Relaxed structures from a DFT study of a vacancy of Al next to interstitial H in Al2O3 (C2/m); on the Al site with 4 O at a mean 1.77 Å

They can include metastable forms, forms that only their symmetry keeps from distorting, and reference structures, such as a clean host or a free molecule. Many lattices were held, and may come from another functional. Learned potentials proposed many of the starting structures, and made any amorphous part.

A supercell with the defect (75 Al, 1 H and 114 O atoms, charge -1, net moment 1 μB), relaxed in HSE06:
190
Lattice="1.3533 11.64 -5.4554 -10.4556 5.82 -5.4297 3.1978 7.275 10.8979" pbc="T T T"
Al -8.435 14.556 -9.278
Al -8.439 17.466 -9.27
O -8.06 11.651 -7.567
O -8.049 14.566 -7.566
O -8.049 17.479 -7.562
Al -5.213 13.088 -7.054
Al -5.216 15.999 -7.057
O -4.271 11.627 -6.764
O -4.283 14.544 -6.76
Al -2.442 14.548 -6.465
Al -8.342 10.188 -6.437
Al -2.46 11.682 -6.39
Al -8.344 13.105 -6.435
Al -8.35 16.025 -6.427
O -6.511 10.182 -5.796
O -0.62 11.622 -5.825
O -6.507 13.096 -5.812
O -6.51 16.01 -5.811
O -6.509 18.909 -5.806
O -8.496 8.726 -5.063
O -8.493 11.644 -5.082
O -2.592 13.102 -5.06
O -8.495 14.558 -5.069
O -2.587 16.004 -5.092
O -2.6 10.185 -5.033
Al -6.658 5.8 -4.445
Al -6.664 8.721 -4.44
Al -0.766 10.194 -4.442
Al -6.667 11.639 -4.439
Al -0.757 13.118 -4.422
Al -6.657 14.559 -4.442
Al -6.657 17.468 -4.442
Al -6.674 20.372 -4.442
O -4.819 8.713 -4.119
O 1.079 10.191 -4.13
O -4.82 11.638 -4.123
O 1.083 13.1 -4.139
O -4.811 14.56 -4.122
O -4.806 17.461 -4.125
Al -3.895 7.249 -3.826
Al -3.902 10.177 -3.808
Al -3.898 13.097 -3.817
Al -3.868 16.011 -3.826
O -6.959 4.347 -3.31
O -6.96 7.261 -3.308
O -1.06 8.73 -3.32
O -6.949 10.176 -3.308
O -1.058 11.659 -3.311
O -6.945 13.102 -3.314
O -1.042 14.586 -3.306
O -6.955 16.011 -3.306
O -6.956 18.909 -3.299
O -6.982 21.821 -3.307
O -3.488 4.355 -2.134
O -3.487 7.275 -2.125
O -3.492 10.184 -2.108
O -3.491 13.09 -2.119
O -3.464 16.004 -2.122
O -3.469 18.918 -2.124
Al -0.658 5.829 -1.626
Al -6.574 7.272 -1.596
Al -0.661 8.756 -1.613
Al -6.568 10.186 -1.595
Al -0.662 11.697 -1.598
Al -6.563 13.096 -1.599
Al -0.654 14.687 -1.577
Al -6.546 16.014 -1.595
Al -6.542 18.904 -1.595
Al -6.571 21.821 -1.608
O 0.266 4.369 -1.321
O -5.633 5.816 -1.317
O 0.265 7.292 -1.327
O -5.635 8.726 -1.313
O 0.262 10.219 -1.327
O -5.63 11.638 -1.314
O 0.257 13.164 -1.327
O -5.624 14.55 -1.316
O -5.598 17.459 -1.307
O -5.632 20.374 -1.309
O 0.321 16.095 -1.247
Al -3.791 5.816 -0.998
Al -3.799 8.73 -0.98
Al -3.791 11.647 -0.968
Al 2.093 13.127 -0.984
Al -3.782 14.555 -0.979
Al -3.695 17.46 -0.983
Al -3.781 20.369 -0.99
O -1.96 2.902 -0.371
O -1.958 5.822 -0.395
O -1.957 8.74 -0.367
O -7.851 10.17 -0.354
O -1.957 11.649 -0.355
O -7.849 13.111 -0.358
O -1.979 14.543 -0.363
O -1.941 17.459 -0.209
Al 0.016 17.46 0.048
O -3.942 7.282 0.368
O -3.948 10.184 0.394
O 1.954 11.649 0.365
O -3.956 13.084 0.387
O 1.973 14.546 0.372
O -3.964 15.988 0.381
O -3.962 18.932 0.376
O -3.949 21.833 0.376
Al -2.1 4.35 0.966
Al -2.097 7.309 0.969
Al -2.11 10.194 1.025
Al -8.117 11.64 1.011
Al -2.099 13.119 1
Al -2.16 16.027 1.055
Al -2.16 18.888 1.052
O -0.268 4.37 1.31
O -0.265 7.29 1.307
O -6.177 8.724 1.336
O -0.264 10.212 1.315
O -6.213 11.641 1.332
O -0.259 13.159 1.334
O -6.186 14.55 1.34
O -0.336 16.075 1.257
O -6.181 17.462 1.338
O -0.337 18.844 1.256
O -6.178 20.377 1.333
Al 0.665 2.916 1.608
Al 0.664 5.83 1.585
Al -5.228 7.279 1.629
Al 0.664 8.752 1.604
Al -5.269 10.195 1.62
Al 0.655 11.689 1.609
Al -5.264 13.086 1.621
Al 0.651 14.684 1.595
Al -5.249 16.004 1.624
Al -5.243 18.915 1.619
O -2.429 5.828 2.038
O -2.387 8.714 2.147
O -2.402 11.648 2.141
O -2.443 14.547 2.157
O -2.555 17.458 2.216
O -2.447 20.368 2.152
H -2.025 5.831 2.92
O 1.188 5.822 3.235
O 1.084 2.913 3.305
O 1.081 8.731 3.301
O -4.856 10.192 3.324
O 1.05 11.629 3.317
O -4.857 13.09 3.332
O 1.036 14.559 3.319
O -4.867 15.999 3.338
O 1.042 20.349 3.321
O 1.145 17.455 3.427
Al -2.009 11.594 3.848
Al -2.014 14.531 3.849
Al -2.001 8.602 3.874
Al -2.021 17.451 3.859
O -1.093 10.125 4.129
O -1.088 13.071 4.143
O -1.077 16 4.136
O -1.034 7.188 4.207
O -7 11.639 4.152
O -6.999 14.544 4.152
Al 0.801 4.395 4.401
Al 0.8 7.25 4.398
Al 0.758 13.079 4.433
Al 0.746 10.159 4.459
Al -5.15 11.633 4.468
Al -5.151 14.543 4.467
Al 0.734 15.951 4.502
O -3.33 8.74 5.085
O 2.601 10.194 5.07
O -3.308 11.633 5.091
O 2.595 13.099 5.067
O -3.31 14.545 5.092
O 2.579 16.017 5.067
O 0.589 5.821 5.664
O 0.62 8.733 5.822
O 0.604 11.631 5.813
O -5.299 13.092 5.837
O 0.603 14.541 5.828
Al 2.427 8.724 6.435
Al -3.447 10.153 6.443
Al 2.437 11.632 6.43
Al 2.443 14.544 6.444
O -1.611 10.114 6.789
O -1.617 13.061 6.781
Al -0.697 8.589 7.05
Al -0.692 11.582 7.055
O 2.115 7.277 7.578
O 2.137 10.188 7.578
O 2.136 13.094 7.569
Al 2.524 7.272 9.278
Al 2.538 10.185 9.28
